Compound & Space group & Method & Remark & net magnetic moment μ [Bohr magnetons per atom] \\
\hline
ZrTl$_2$B$_6$O$_{12}$ & R$\bar{3}$ & r2SCAN+rVV10 & - & 0.00 \\
BiIn$_2$Ni$_2$ & P$\bar{3}$m1 & DFT (r2SCAN) & - & 0.00 \\
ErCu2Ga2 & I4/mmm & DFT (r2SCAN) & 4f moments left out & 0.00 \\
B2 GaNi & - & DFT (r2SCAN) & - & 0.00 \\
Ni$_2$TbB$_5$C & Imm2 & DFT (r2SCAN) & 4f moments left out & 0.00 \\
AlLiS$_2$ & P3m1 & DFT (r2SCAN) & - & 0.00 \\
Cu$_2$PbO$_2$ & C2/c & DFT (r2SCAN) & - & 0.00 \\
TaSeS & P3m1 & r2SCAN+D4 & - & 0.00 \\